DFT results

Formula & Space group & System & Method & Result & expt. \\
\hline
MgSr$_2$BaSi$_2$O$_8$ & #164 & - & vdW-DF3-opt2 & wavenumber of the lowest-lying optical phonon at the Brillouin zone centre (negative if imaginary) 63.91 cm⁻¹ & - \\
rock-salt TiC & Fm-3m & +2% uniaxial strain along [111] & GFN1-xTB (tight binding) & wavenumber of the lowest-lying optical phonon at the Brillouin zone centre (negative if imaginary) 368.1 cm⁻¹ & - \\
SnLa$_2$BaO$_6$ & #146 & [0001] axis strained uniaxially by +3% & GGA-PBEsol & wavenumber of the lowest-lying optical phonon at the Brillouin zone centre (negative if imaginary) 73.40 cm⁻¹; direction-averaged optical dielectric constant 4.364; mean long-wavelength refractive index 2.089; optical birefringence (extraordinary minus ordinary) -0.064 & - \\
HfMo2O8 & P-3m1 & -1.2% biaxial strain in the (0001) plane & HSE06+D3 & wavenumber of the lowest-lying optical phonon at the Brillouin zone centre (negative if imaginary) 28.45 cm⁻¹ & - \\
CdCuAgGeSe$_4$ & #82 & - & GGA-PBEsol & wavenumber of the lowest-lying optical phonon at the Brillouin zone centre (negative if imaginary) 32.69 cm⁻¹ & - \\
8H-silicon carbide & - & +0.5% equibiaxial strain in (0001) & GGA-PBEsol & wavenumber of the lowest-lying optical phonon at the Brillouin zone centre (negative if imaginary) 109.7 cm⁻¹; orientation-averaged phonon thermal conductivity at 300 K 327.6 W/mK; κ$_L$ perpendicular to c at 300 K 368.5 W/mK; c-axis lattice thermal conductivity at 300 K 245.8 W/mK; mean κ$_{lat}$ of the monoisotopic crystal at T = 300 K 368.4 W/mK & unstrained SiC (4H, P63mc): thermal conductivity = 345 W/(m K) (single crystal, along c, 300 K, semi-insulating); unstrained SiC (6H, P63mc): thermal conductivity = 4.9 W/(cm K) (298 K), thermal conductivity = 4.9 W/(cm K) (in the basal plane, 298 K) \\
BaTaN2 & R-3m & - & PET-OMat-S (machine-learned potential) & wavenumber of the lowest-lying optical phonon at the Brillouin zone centre (negative if imaginary) 34.00 cm⁻¹ & - \\
Hg$_4$Se$_3$Te & #166 & - & r²SCAN & wavenumber of the lowest-lying optical phonon at the Brillouin zone centre (negative if imaginary) -62.44 cm⁻¹ & - \\
potassium calcium bromide & #63 & -2.25% equibiaxial strain in (001) & PET-OMat-S (machine-learned potential) & wavenumber of the lowest-lying optical phonon at the Brillouin zone centre (negative if imaginary) 38.45 cm⁻¹ & - \\
Al2BiPTe4 & P2/m & - & GGA-PBEsol & wavenumber of the lowest-lying optical phonon at the Brillouin zone centre (negative if imaginary) -122.4 cm⁻¹ & - \\
Ni$_5$Ta & #189 & at the lattice parameters of VNi$_5$ & r²SCAN & wavenumber of the lowest-lying optical phonon at the Brillouin zone centre (negative if imaginary) 154.2 cm⁻¹ & - \\
copper(III) fluoride & #12 & - & PET-OMat-S+D3(BJ) (machine-learned potential) & wavenumber of the lowest-lying optical phonon at the Brillouin zone centre (negative if imaginary) 150.3 cm⁻¹ & - \\